DFT results

optB88-vdW//rev-vdW-DF2 gives the reaction Ru(hfac)2(CO)2* → Ru(CF3C(O)CC(CF3)O)(hfac)(CO)2* + H* on Ru(0001) precovered with 5.0 O per nm² (1.59 nm² cell, hfac: hexafluoroacetylacetonate) (remark: the same calculation in rev-vdW-DF2 missed its lab check on clean surfaces' barriers; the barrier may be too high, as the path starts above the reactants' lowest state; any barrier to entering the layer is left out) an energy of the activated complex relative to the reactant in the gas phase of -0.93 eV. RPBE//rev-vdW-DF2 gives the reaction Rh(EtCp)(chd)* → Rh(cyclo[CH2CHCHCHCHCH])(EtCp)* + H* on Rh(100) (chd: 1,3-cyclohexadiene) (remark: a lower path, on which other bonds change too, may exist) an energy of the activated complex relative to the reactant in the gas phase of 1.05 eV. r2SCAN+rVV10//rev-vdW-DF2 gives the loss of one O atom from adsorbed HCOOH to the Mo(321) surface, leaving CHOH* and O*, at a C6H6 precoverage of 1.2 per nm² (supercell area of 1.67 nm²) (remark: the same calculation in rev-vdW-DF2 missed its lab check on clean surfaces' barriers; any barrier to entering the layer is left out) an energy of the activated complex relative to the reactant in the gas phase of -1.57 eV. RPBE//rev-vdW-DF2 predicts that the reaction Ir(EtCp)(cod)* → Ir(cyclo[C(CHCH3)CHCHCHCH])(cod)* + H* on Ir(111) precovered with 5.6 CO per nm² (1.61 nm² cell, cod: 1,5-cyclooctadiene) (remark: the barrier may be too high, as the path starts above the reactants' lowest state; any barrier to entering the layer is left out; only an estimate, as no saddle converged) has an energy of the activated complex relative to the reactant in the gas phase of 1.97 eV.